Computed values

| formula | symmetry | case | method | result | experimental value |
|---|---|---|---|---|---|
| InSe | P6_3/m, #176 | - | r²SCAN+rVV10 | calculated lowest direct bandgap 1.28 eV | InSe (rhombohedral, R3m): smallest direct gap 1.35 eV |
| Hg2ZnS3 | Cmc2_1, #36 | - | r²SCAN+rVV10 | volumetric mass density 6.70 g/cm3; energy relative to competing phases 32 meV per atom; cohesive energy Ec 2.52 eV/atom | - |
| NiFe2F8 | C2, #5 | - | r²SCAN+U | formation energy from the elements -2.50 eV/atom | - |
| BeB3N4 | P-43m | - | DFT-r2SCAN | elastic shear modulus 200 GPa; Young's modulus 499 GPa | - |
| Ba3Mn4Zn4As4Te5 | P-4m2, #115 | - | r²SCAN+rVV10 | calculated VBM–CBM gap 0.71 eV | - |
| FeInIrS5 | P-1 | - | r²SCAN+rVV10 | formation energy from the elements -0.48 eV/atom | - |
| ZnInGaS4 | I-4, #82 | - | DFT-HSE06 | calculated lowest direct bandgap 3.02 eV | - |
| SiB20P20 | I-4m2, #119 | - | DFT-r2SCAN | atomic volume 11.8 Å³/atom | - |
| Cu2ThO4 | I4_1/a, #88 | - | DFT-r2SCAN | net magnetization 0.00 μ_B/atom | - |
| LaBiRuO5 | P2/m, #10 | - | r²SCAN+rVV10 | atomic volume 13.9 Å³/atom | - |
| BaFe2TiO6 | Cm, #8 | - | r²SCAN+U | atomic volume 11.9 Å³/atom | - |
| Ag2InSbO6 | Pc | - | r²SCAN+rVV10 | volumetric mass density 7.13 g/cm3; energy relative to competing phases 42 meV per atom; cohesive energy Ec 4.00 eV/atom | - |
| GeBAsO6 | Cc, #9 | - | DFT-r2SCAN | atomic volume 11.3 Å³/atom | - |
| BaSr3Si2 | Pmn21 | - | DFT-HSE06 | calculated lowest direct bandgap 0.55 eV | - |
| CoNi | P-6m2, #187 | u: 4.0, double counting: fixed, bands: pbesol, kelvin: 600 | PBEsol+DMFT at 600 K with U = 4 eV and a fixed double counting, paramagnetic | band gap of the paramagnetic state from DMFT 0.0 eV; DMFT mass renormalization 1.76; DMFT Sommerfeld coefficient per mole of formula units 29.6 mJ/(mol K²); largest persistent on-site moment along one axis in the paramagnetic DMFT solution 0.85 Bohr magnetons; max. local √⟨m_z²⟩ (DMFT) 1.64 Bohr magnetons | - |
| SnSb2O7 | C2/c | compare: mixture | BEEF-vdW | DFT formation energy E_form (BEEF-vdW) -1.319 eV/atom; formation energy uncertainty from the BEEF-vdW ensemble 0.166 eV/atom; spread of ΔE = E − E(competing-phase mixture) 1 meV per atom; fraction of ensemble samples in which its formation from the competing phases is energetically favourable 99 % | - |